First-principles data

[the Bethe-Salpeter equation for an X-ray absorption spectrum (on r²SCAN's bands)] TiAg2O3 (space group C2/c) (remark: at one of O's 4 sites): Bethe–Salpeter O 1s photoabsorption cross section at the lowest-energy peak = 2.15 Mb
[r2SCAN] Ba2La2Se5 (space group Cmce): ε∞ (r2SCAN) = 6.42
[r²SCAN+rVV10] TaCuRb2Te4 (space group Fddd), temperature: 300: r2SCAN Boltzmann-transport lattice thermal conductivity κl along the best-conducting direction at 300 K = 0.79 W/m-K, r2SCAN-BTE orientationally averaged lattice thermal conductivity at 300 K in the isotopically pure limit = 0.49 W/m-K, proportion of heat-carrying phonon scattering due to four-phonon interactions in an r2SCAN BTE calculation at 300 K = 14.6 %, phonon mean free path at which the normalized cumulative κL reaches 0.5 (BTE with r2SCAN, T = 300 K) = 11.4 nm, r2SCAN-BTE κl ∥ a at 300 K = 0.79 W/m-K, lattice thermal conductivity along the b axis at 300 K (BTE, r2SCAN) = 0.43 W/m-K
[r²SCAN with the coupling to phonons] Zr2HfGe2 (space group P4/mbm): electronic specific heat coefficient γ calculated with r2SCAN = 12.49 mJ/(mol K²)
[r2SCAN] Nb2SrRbO6 (space group P4/mmm), (001) slab: surface formation energy = 0.84 J/m^2
[r2SCAN] alpha-Ta5Si3 (space group I4/mcm), (411) surface: work function = 4.13 eV
[learned potential, on a structure that it relaxed and DFT didn't] Pd2Cu5Ga (space group Pbam), (041) surface: oxygen adsorption energy predicted by a machine-learning interatomic potential on a structure optimised by the potential rather than by DFT = 0.74 eV, sulfur adsorption energy predicted by a machine-learning interatomic potential on a structure optimised by the potential rather than by DFT = -1.44 eV, E_ads(O) − E_ads(S) from an MLIP (MLIP-relaxed structure, no DFT relaxation) = 2.18 eV
[r²SCAN+rVV10] Cs7O2I3 (space group Cmmm): electron density-of-states effective mass = 0.48 m0, hole density-of-states effective mass = 3.99 m0, minimum energy separation to the next conduction band for states near the CBM = 0.07 eV, electron effective mass in the lightest direction = 0.34 m0, electron effective mass in the heaviest direction = 1.13 m0, abs(Ec↑ − Ec↓) = 0.00 eV
[HSE06] Fe2Ti2O7 (space group C2/m): calculated minimum direct band gap = 3.70 eV, ρ = 3.96 g/cm^3, formation energy ΔEcp relative to the most competing phases = 69 meV per atom
[HSE06] tetragonal double perovskite Sr2CdWO6 (space group I4/m): assured conduction-band density of states effective mass at the HSE06 level = 4.48 m0, minimum direct CB1–CB2 splitting near the CBM (HSE06, up to 5 eV) = 0.22 eV
[r²SCAN+rVV10] ordered Ba0.8Sr0.2O (space group I4/m): G = 41 GPa, Young modulus = 105 GPa
[r2SCAN] MgCdSe2 (space group Pna21): formation energy per atom = -1.12 eV/atom
[r2SCAN] Co3La8 (space group R-3): formation energy per atom = 0.04 eV/atom
[Boltzmann equation in r²SCAN, with Y's mass set to 138.9] ZnYPO (space group P4/nmm), temperature: 300, mass of: Y, mass: 138.9: average lattice thermal conductivity at 300 K (BTE, r2SCAN) with the atomic mass of one element changed = 7.93 W/m-K, maximum directional κL at 300 K from the r2SCAN phonon Boltzmann transport equation with one element's mass modified = 10.10 W/m-K, smallest principal component of the lattice thermal conductivity tensor at 300 K from the Boltzmann transport equation with r²SCAN and a modified mass for one element = 3.59 W/m-K, lattice thermal conductivity anisotropy κ_max/κ_min at 300 K with one element's mass changed (BTE, r2SCAN) = 2.81, orientationally averaged lattice thermal conductivity κl at 300 K with monoisotopic elements and mass substitution on one species (Peierls–Boltzmann equation, r2SCAN) = 8.03 W/m-K, mean relative phonon linewidth at 300 K (BTE, r2SCAN, one element's mass changed) = 1.86 %
[r²SCAN+rVV10] In5Au3Ca2 (space group Cmc2_1): G = 23 GPa, Young modulus = 63 GPa
[r2SCAN] alpha-B2O3 (space group P3121): ρ = 2.52 g/cm^3, formation energy ΔEcp relative to the most competing phases = -1284 meV per atom, E_coh per atom = 6.72 eV/atom [experiment: density = 2.56 g/cm³ (B2O3-I (hexagonal)), cohesive energy = 6.4718 eV per atom (hexagonal, 0 K)]
[r²SCAN+rVV10] P4S3 (space group Pnma), (120) slab: surface formation energy = 0.16 J/m^2
[r2SCAN] La3Si4 (space group Immm): formation energy per atom = -0.78 eV/atom
[r2SCAN] NaB6 (space group Pm-3m), wavelength: 1240, thickness: 10: ΔR between polarizations at 1240 nm = 0 points
[r2SCAN] SnAlPd4Mg2 (space group R-3m): volume = 15.8 Å³/atom
[Boltzmann equation in the hybrid HSE06] Cu3Ra2O5 (space group Cmmm): coherence (tunnelling) conductivity normalised to total κL at 300 K (HSE06 + BTE) = 8.99 %, mean frequency-normalised phonon linewidth at 300 K from HSE06 Boltzmann transport = 3.38 %
[r²SCAN+rVV10] SnCu5Pt6 (space group Immm): net magnetic moment μ = 0.00 μB/atom
[r2SCAN] Sn2Ag6Sr (space group P4/mmm), (113) slab: work function = 4.01 eV
[linear response in r²SCAN] RuSc2Si2 (space group C2/m), spin-orbit: if heavy: λ = 0.42